LiRh4AlGe2 (R-3m) by DFT-r2SCAN => net moment 0.00 μB/atom
AlSiSe (R-3m) by r2SCAN+rVV10 => net moment 0.00 μB/atom
BPN2 (P21) by DFT-r2SCAN => net moment 0.00 μB/atom
Na4Al3BS8 (C2) by r2SCAN+rVV10 => net moment 0.00 μB/atom